Compound & Symmetry & System & Method & Remark & Result \\
\hline
tetragonal V-Rh compound V4Rh & #87 & on the lattice of Ta4Rh & HSE06 & - & density of states within about 0.2 eV of the Fermi energy 0.687 states/eV per atom \\
Sc3MnIn2 & P4/mmm & - & MACE-MPA-0 (machine-learned potential) & without LO-TO splitting & highest Γ-point phonon frequency 201 1/cm \\